When ordered Al0.5Ga0.5As in Cm, monoclinic is calculated with LDA, the energy relative to the Pm order is -0.002 meV/atom.
When CaPbZrTiO6 in Aem2 is calculated with LDA (remark: doubtful: it includes the strain energy of another functional's geometry), the energy relative to the Pm order is -2.118 meV/atom.